a near-interface Si dangling bond (three N neighbours) with an extra S, Si₃N₄ on polar-face GaN (1.0 Å into amorphous Si₃N₄ from interface 2 (N face, (0001̄), of GaN)) was studied in HISS (remark: one site in one model; shallow levels aren't counted; a lower structure may be missing; the passivant also bonds to other atoms; its rebonding leaves an atom further out short of a bond), where its stable charge state q at EF = EV (GaN) equals 1 e and its charge state with the lowest formation energy for EF at the CBM of GaN equals -1 e.
a near-interface V_N–H defect in the Al₂O₃/GaN(0001) stack (in the GaN, 1.5 Å away from interface 1 with Al₂O₃, gallium face (0001)) was studied in HISS (remark: one site in one model; shallow levels aren't counted; the passivant doesn't stay bonded at the defect; includes a wider rearrangement of the stack; its depth differs with its charge), where its stable charge state q at EF = EV (GaN) equals 4 e and its charge state with the lowest formation energy for EF at the CBM of GaN equals 0.00 e.